Simulation summary

compound; space group; functional; N(E) within ~0.4 eV of EF [states/eV per atom]
Sb2AsTe; C2/m, no. 12; r²SCAN; 0.548